DFT results

* AuInSe$_{2}$ (space group I-42m), temperature: 300, carriers: electrons, doping: 19: r2SCAN thermoelectric power factor (PF) anisotropy ratio, best/worst axis, with electron doping optimised for the best axis (AMSET, T = 300 K) 1.1, maximum figure of merit zT under electron doping at room temperature using an assumed lattice thermal conductivity 0.14, electron deformation potential 3.3 eV, ion-clamped dielectric constant passed to AMSET 6.6, relative permittivity ε$_{r}$ (static, AMSET input) 9.7